Within optB86b-vdW on r2SCAN geometries, interstitial Cu (Cu_i) in MoN [Pnma] (remark: not checked against measurements; the perfect host can distort, which makes this less sure) is found to have a solution energy of Cu relative to bulk Cu of 6.40 eV.
A Mg dopant on an Al site (MgAl) in NiAl [Pm-3m] was studied in optB86b-vdW on r2SCAN geometries (remark: not checked against measurements), where its heat of solution of magnesium (references: bulk Mg and bulk Al) equals 0.90 eV.
Interstitial Cl in TiSi2 [Fddd] (most stable site, Cl takes a site of Si and pushes that atom out, Cl next to 5 Ti and 10 Si, host Si displaced off the lattice sites, Cl taken from HCl with release of H2) was studied in r²SCAN (remark: not checked against measurements), where its solution energy without ZPE correction equals 4.36 eV and its heat of solution with zero-point correction equals 4.35 eV.
Within PBEsol on r2SCAN geometries, interstitial Ru in amorphous HfAl2O5 (charge +2, Fermi level at mid-gap, mean over cells' lowest sites) (remark: not checked against measurements; a learned potential made the glass; the glass settled further in some cells) is found to have a solution energy relative to bulk Ru of 2.67 eV and a solution energy relative to an isolated Ru atom of -5.10 eV.
Within r2SCAN+rVV10 on rescaled r2SCAN geometries, F trapped at a vacancy in Cu [Fm-3m] (F next to 12 Cu, including the vacancy's formation, F taken from F2 gas) (remark: not checked against measurements) is found to have a solution energy without ZPE correction of -0.73 eV.
Within DD-PBE0 on r2SCAN geometries, a single Co impurity in hydrogenated a-SiC with 42% H (charge 0, mean over cells' lowest sites) (remark: not checked against measurements; the glass is a bond-switching model; the glass settled further in some cells) is found to have a solution energy relative to an isolated Co atom of -1.88 eV.
an extra Au atom in amorphous As2Se3 (charge 0, mean over cells' lowest sites) was studied in PBEsol on r2SCAN geometries (remark: not checked against measurements; a learned potential made the glass; the guest binds to a flaw of the glass in some cells; charge or spin leaves the guest in some cells), where its solution energy relative to bulk Au equals 0.48 eV and its solution energy relative to an isolated Au atom equals -3.25 eV.
Oxygen trapped by the nickel vacancy in Ni3Al [Pm-3m] (O next to 4 Ni, including the vacancy's formation, O taken from O2 gas, removed Ni referred to the pure element) was studied in r2SCAN+rVV10 on rescaled r2SCAN geometries (remark: not checked against measurements; run without spin, though r2SCAN would give the crystal moments), where its solution energy without ZPE correction equals -0.02 eV and its energy of solution corrected for zero-point vibrations using r2SCAN frequencies equals 0.00 eV.
Within r²SCAN, interstitial B (B_i) in CoAl [Pm-3m] (most stable site, B next to 2 Co and 4 Al, B taken from B2H6 with release of H2) (remark: not checked against measurements; run without spin, though r2SCAN would give the crystal moments) is found to have a solution energy without ZPE correction of 3.58 eV and a heat of solution with zero-point correction of 3.28 eV.
Within RPBE on rescaled r2SCAN geometries, interstitial O in Os [P63/mmc] (most stable site, O next to 4 Os, O taken from O2 gas) (remark: the same calculation in r2SCAN missed its lab check on heats of solution) is found to have a solution energy without ZPE correction of 2.89 eV and an energy of solution corrected for zero-point vibrations using r2SCAN frequencies of 2.98 eV.
One NH3 molecule in C96H54 model of a-C:H at 36 at% H (at one cell's lowest site, centred 2.31 Å from the nearest atom of the undisturbed glass, closest contact H to H 2.04 Å) was studied in r2SCAN+rVV10 (remark: not checked against measurements; the glass is a bond-switching model; for the intact gas, which may also react with the glass), where its gas insertion energy E_ins (w.r.t. the free gas, negative for binding) equals -0.39 eV and its ZPE correction to E_sol equals 0.08 eV.
interstitial Al in amorphous Ta3N5 (charge +3, Fermi level at mid-gap, mean over cells' lowest sites) was studied in PBEsol on r2SCAN geometries (remark: not checked against measurements; a learned potential made the glass), where its solution energy relative to bulk Al equals -3.71 eV and its solution energy relative to an isolated Al atom equals -7.52 eV.